Formula  Space group  Method  net spin moment [μB per atom]
intermetallic Hf2TaPt6  P4/mmm  r²SCAN  0.00